Computed values

When the reaction Si-O + HBr → Si-Br + H-O of one molecule with one Si-O bond in amorphous Si4O5N2 (at one 1.64 Å bond picked for a low transition state and for a low product, with the attacked Si bonded to 3 O and 1 N, and the leaving O to 2 Si at an angle of 94° to the bond) is calculated with r2SCAN on r2SCAN+rVV10 geometries (remark: barely checked against measurements; a learned potential made the glass; probably about 0.2 eV too low, to judge by coupled cluster on molecules), the E_TS (vs. free gas + empty glass) is 0.28 eV and the E_act with respect to the molecule's most favorable state next to the bond is 0.36 eV.

We ran ωB97X-D3(BJ) on the transition state of the gas-phase abstraction Ni(EtCp)2 + F → Ni(cyclo[C(CHCH3)CHCHCHCH])(EtCp) + HF (via the spin-doublet route) and found that its imaginary-mode wavenumber (magnitude) is 387 1/cm, its sum of Hirshfeld charges on the atoms of the first reactant is 0.46 e and its sum of atomic spin populations over the first reactant is 1.03.

When a substitutional F impurity at the C site complexed with a C vacancy defect (F_C–Vac_C) in 4H-SiC (hk configuration on the C sublattice, M = 1 μB (q = +2) and 0 μB (q = +1), metastable geometry in the +2 charge state) is calculated with DD-r2SCAN (remark: it has rearranged away from the named sites), the offset ΔQ of the potential energy curve minima for charge states +2 and +1 is 2.03 amu^½ Å and the max. atomic displacement, +2/+1 is 0.23 angstrom.

We ran RPBE//rev-vdW-DF2 on the Co(CO)₃(NO) adsorbate on the CoAl(110) slab with mixed Al–Co termination and a pre-existing adlayer of 4.4 CO units per nm² (cell cross-section 0.91 nm^2) (remark: the same calculation in rev-vdW-DF2 missed its lab check on clean surfaces; an adsorbed state may be short-lived) and found that its change in E_ads with respect to the pristine surface (positive = less strongly bound) is 0.56 eV.